Computed values

rev-vdW-DF2 run on amorphous SiO2 surface with 4.1 OH groups per nm², band of the bend of OH bonded to Si (the higher in wavenumber of 2 such; one mode per cell) at the reacting site before the step O-H* + HfCl4 → O-HfCl3* + HCl, 1.5 nm² cell (remark: such values missed their lab check in r2SCAN+rVV10; one small patch, and a learned potential made the glass) finished: harmonic wavenumber = 1076 cm-1
binary-encounter-Bethe (BEB) theory on G0W0 levels//ωB97X-D3(BJ) run on gaseous HfOI2, name: diiodooxohafnium (remark: not checked against measurements) finished: peak total electron-impact ionization cross section = 16.4 Å², electron energy at the peak of the ionization cross section = 61 eV
RPBE//rev-vdW-DF2 run on the reaction MoF5* → MoF4* + F* on Mo(110) precovered with 10.7 Si per nm², 1.12 nm² cell (remark: the top lies below the separated reactants or products) finished: energy of the transition state relative to the gas-phase reactant = -1.69 eV, energy of the transition state less that on the clean surface, both relative to the gas = 0.80 eV
r2SCAN+rVV10//rev-vdW-DF2 run on the reaction SiH3Cl* → SiH2Cl* + H* on Si-terminated tetragonal MoSi2(112) precovered with 6.5 Br per nm², 1.24 nm² cell (remark: the same calculation in rev-vdW-DF2 missed its lab check on clean surfaces' barriers; the surface itself rearranges; the layer has a lower arrangement that the search missed; the barrier may be too high, as the path starts above the reactants' lowest state; the layer rearranges into a higher form than its reference, and a lower one may exist) finished: activation barrier from the adsorbed reactant = 0.93 eV
ωB97M-V/SMD//B3LYP-D4 with 12 explicit outer waters plus a DLPNO-CCSD(T) correction found without them run on reaction [Rh(NH3)5(H2O)]³⁺ + NH3 ⇌ [Rh(NH3)6]³⁺ + H2O in aqueous solution (remark: the same calculation in ωB97M-V/SMD missed its lab check; the method's mean absolute error on like measurements is 2.3 log units) finished: log10 of the binding constant at 25 °C = 7.2
r2SCAN+rVV10 run on 4-atom Fe cluster on a free-standing MoS2 monolayer with 1/16 of the top-layer S atoms removed, lowest heaped or upright form finished: shortest Fe-Fe distance within the cluster = 2.31 Å, shortest distance to a surface S atom = 2.28 Å, net Bader charge on the cluster = 1.22 e, net Hirshfeld spin moment on the cluster = 12.0 μB, adhesion energy against the free cluster frozen in this shape (positive if bound) = 5.95 eV
r2SCAN + harmonic transition-state theory run on tantalum mononitride (P-6m2), I_i migration, at rest I takes a site of N and pushes that atom out, in the fastest direction, within the (001) plane (remark: not checked against measurements; the small cell strains the interstitial, raising its energy; the small cell strains the saddle, raising its energy; one saddle of the network is mostly a move of host atoms, with an assumed prefactor; a lower path may have been missed; most of the impurity would be trapped at vacancies, so a measured diffusivity would be lower) finished: log10 of the diffusivity in m²/s (100 °C) = -86.1, log10 of the diffusivity in m²/s (400 °C) = -50.7, log10 of the diffusivity in m²/s (800 °C) = -34.4, activation energy of diffusion (Arrhenius slope at 400 °C) = 5.87 eV, log10 of the diffusion prefactor D0 in m²/s (400 °C) = -6.8
DFT (r2SCAN) run on magnesia, substitutional rhodium on the magnesium site, net spin 0 μB at charge +1 and 1 μB at charge 0 (remark: such energies were too low in their lab check) finished: vertical emission energy if radiative (electron capture at charge +1) = 1.09 eV, vertical photoionization energy (electron release from charge 0) = 4.11 eV, vertical emission energy if radiative (hole capture at charge 0) = 1.58 eV, vertical photoionization energy (hole release from charge +1) = 4.61 eV
PBEsol (partly with r2SCAN force constants) + T-matrix and Boltzmann transport run on boron nitride (F-43m), zinc at an interstitial site, neutral, 1e20 defects/cm³ (remark: the same calculation in r2SCAN missed its lab check; from a small supercell, whose images affect the defect strongly) finished: mean phonon-defect scattering rate (3 THz) = 5.5 ns⁻¹, mean phonon-defect scattering rate (4 THz) = 37 ns⁻¹, mean phonon-defect scattering rate (6 THz) = 660 ns⁻¹, mean phonon-defect scattering rate (8 THz) = 290 ns⁻¹, mean phonon-defect scattering rate (12 THz) = 190 ns⁻¹, mean phonon-defect scattering rate (16 THz) = 210 ns⁻¹
transition-state theory with Eckart tunneling on r2SCAN-D4//ωB97X-D3(BJ) run on bimolecular oxidative-addition reaction between RuCl2(CO)2(g) and N2H4(g) producing Ru(NH2)2Cl2(CO)2(g) (remark: the same calculation in ωB97M-V missed its lab check on rates; spin-contaminated; may be far slower at low pressure; the pair may be trapped as a complex) finished: log10 of the rate constant in cm³ molecule⁻¹ s⁻¹ (100 °C, high-pressure limit) = -15.3, log10 of the rate constant in cm³ molecule⁻¹ s⁻¹ (200 °C, high-pressure limit) = -15.1, log10 of the rate constant in cm³ molecule⁻¹ s⁻¹ (300 °C, high-pressure limit) = -15.0, log10 of the rate constant in cm³ molecule⁻¹ s⁻¹ (400 °C, high-pressure limit) = -14.8
PBEsol ΔSCF on r2SCAN+rVV10 geometries run on uncovered (0001) face of cobalt, surface Co atom (bonded to H and 9 Co; level with the adsorbate-free surface's top heavy atom; one of 2 alike) beside the adsorbed product of the step NH3 → NH2* + H* (NH3 dissociates at a bond to H), coverage 1.19 per nm² (remark: its calibration, in a metal, may not carry over; the product may have lower forms; about the mean of a spin-split line) finished: core-level Co 2p3/2 binding energy (from the Fermi level, calibrated to one measured line) = 778.18 eV
DFT (r2SCAN) run on amorphous In-Ga-Zn oxide (In:Ga:Zn = 2:3:1), Ga atom (bonded to 4 O at 1.78 to 1.87 Å), defect-free, quenched sample 4 (remark: such values missed their lab check; a learned potential made the glass) finished: quadrupole coupling C_Q of ⁷¹Ga = -15.5 MHz, field-gradient asymmetry η = 0.28
r2SCAN molecular dynamics run on Ge(100)-(2×1) surface with all dimers doubly occupied by H (one per dimer atom), recoil ejection of GeH from the surface, kick along the outward normal to the group GeH as a whole, which has 3 Ge-Ge bonds to the surface and whose Ge lies 1.45 Å below the highest atom, 1.28 nm² cell at 0 K, one trajectory after a recoil of 8.04 eV finished: magnetic moment within the GeH's atomic spheres (at 121.57 fs) = 0.18 μB, magnetic moment within the GeH's atomic spheres (at 149.39 fs) = 0.27 μB, magnetic moment within the GeH's atomic spheres (at 181.88 fs) = 0.30 μB
HSE06 ΔSCF on r2SCAN+rVV10 geometries run on bare β-Ga2O3(010), C atom (bonded to H, O and 2 C) of intact adsorbed iPrOH, coverage 0.73 per nm² (remark: its lab check passed, but had no case like this; the surface is metastable, as it has a lower form) finished: core-level C 1s binding energy (from the vacuum level of the adsorbate-free surface, calibrated to one measured line) = 292.72 eV
harmonic transition-state theory on r2SCAN+rVV10//rev-vdW-DF2 run on reaction Ta(CH3)3Cl2* → Ta(CH2)(CH3)2Cl2* + H* on Al-terminated Al3Ta(110) precovered with 17.2 H per nm², 1.4 nm² cell (remark: the same calculation in rev-vdW-DF2 missed its lab check on clean surfaces' barriers; the surface itself rearranges; the layer rearranges into a higher form than its reference, and a lower one may exist; the search may have missed a lower arrangement of the layer; may include a further rebuilding of the surface; a lower path may have been missed; may be too fast, as any rise to the separated fragments isn't counted) finished: log10 of the forward rate constant in s⁻¹ (200 °C) = -5.6, log10 of the forward rate constant in s⁻¹ (300 °C) = -2.6, log10 of the forward rate constant in s⁻¹ (400 °C) = -0.5, log10 of the reaction probability per collision from the gas (300 °C, if the layer doesn't block it) = -13.7
RPBE//rev-vdW-DF2 run on reaction Al(CH3)Br* → Al(CH3)* + Br* on Al-terminated D023-ZrAl3(110) (remark: this method puts whole depositions too far uphill) finished: reaction energy (each species adsorbed separately) = -0.15 eV
DFT (r2SCAN) run on zirconium disilicide (Cmcm), unsupported Ø 0.42 nm nanowire with [100] axial orientation, made, 3 atoms per repeat, as ZrSi2 finished: share of the bulk's bonds lost in the ideal cut (bonds of up to 3.27 Å) = 62 %, share of undercoordinated atoms in the ideal cut = 100 %
DFT (r2SCAN) run on monoclinic HfO2 (P21/c), Mg on Hf's site next to Sn on Hf's site, in its lowest form at each charge (remark: not checked against measurements) finished: relaxation volume (charge -2, Fermi level at the valence band top) = 3.4 Å³, relaxation volume (charge -2, Fermi level at the conduction band bottom) = 1.7 Å³, slope of the formation energy with tensile biaxial strain in the (001) plane (charge -2, Fermi level at the valence band top) = -18 meV/%, slope of the formation energy with tensile strain under uniaxial stress along [100] (charge -2, Fermi level at the valence band top) = -92 meV/%
rev-vdW-DF2 run on reaction acac* → CH3C(CH)O* + CH3CO* on Al-terminated NiAl(100), acac: acetylacetonate (remark: not checked against measurements) finished: reaction energy (each species adsorbed separately) = -0.49 eV
DFT (r2SCAN) run on glassy InGaZnO4, Ga atom (bonded to 5 O; 3.59 Å from the defect) at an O vacancy holding one H (charge -1; as H on metal; the missing O was bonded to 2 In and 1 Zn; nearest metals In at 1.8 Å, In at 1.9 Å, Zn at 2.2 Å, Ga at 2.8 Å and Ga at 3.0 Å) (remark: such values missed their lab check; a learned potential made the glass; the structure isn't a minimum in HSE06; it may ionize in a larger cell; metals trap two of the electrons, and in HSE06 such forms are almost never as stable as charge +1; the sign means little, as η is near 1) finished: quadrupole coupling C_Q of ⁷¹Ga = 17.2 MHz, field-gradient asymmetry η = 0.98
HSEsol run on 4H-silicon carbide (P6_3mc), complex formed by substitutional beryllium on the silicon site and substitutional beryllium on the silicon site, in its lowest form at each charge (remark: not checked against measurements) finished: lowest principal value of the elastic dipole (positive if it expands the crystal) (charge 0) = -7.6 eV, middle principal value of the elastic dipole (positive if it expands the crystal) (charge 0) = -2.0 eV, highest principal value of the elastic dipole (positive if it expands the crystal) (charge 0) = 6.2 eV
HSE06 on r2SCAN geometries run on In-Ga-O in the amorphous phase (In:Ga at. ratio 2:1), O atom (bonded to 4 In at 2.06 to 2.22 Å), defect-free, quenched sample 4 (remark: such values missed their lab check; a learned potential made the glass) finished: quadrupole coupling C_Q of ¹⁷O = 2.51 MHz
DFT (r2SCAN) run on O-vacancy–2H complex near the interface of a Si4O5N2 overlayer on Si(001), 0.6 Å into the Si from interface 2 (remark: one site in one model; this method missed its lab check) finished: Si-H bond length (charge state 0) = 1.471 Å, harmonic Si-H stretch wavenumber (charge state 0) = 2280 cm-1, anharmonic Si-H stretch wavenumber (charge state 0) = 2217 cm-1, harmonic Si-D stretch wavenumber (charge state 0) = 1641 cm-1, anharmonic Si-D stretch wavenumber (charge state 0) = 1607 cm-1
rev-vdW-DF2 run on bare (1-102)-oriented α-Al2O3 substrate, ordered monolayer of the sulfonic acid C12H26O3S (R-SO3H → RSO3* + H*, R = dodecyl, H* on a surface anion) (remark: not checked against measurements; a small difference, which magnifies errors) finished: reaction energy per added molecule (on going from 2.74 to 4.11 per nm², negative if favourable) = -4.4 eV